Computed values

gaseous Sr(allyl)2⁺, doublet, cation of: bis(allyl)strontium / ωB97X-D3(BJ) / charge on the Sr atom from Hirshfeld population analysis (HPA) 0.93 e / least positive Hirshfeld charge on one allyl ligand -0.24 e / most positive Hirshfeld charge on one allyl ligand 0.31 e / Hirshfeld spin population on the Sr atom 0.07 / lowest Hirshfeld spin population on one allyl ligand 0.00 / highest Hirshfeld spin population on one allyl ligand 0.93
gaseous Sr(allyl)⁻, singlet, anion of: (allyl)strontium / ωB97X-D3(BJ) / charge on the Sr atom from Hirshfeld population analysis (HPA) -0.40 e / Hirshfeld charge of the allyl group -0.60 e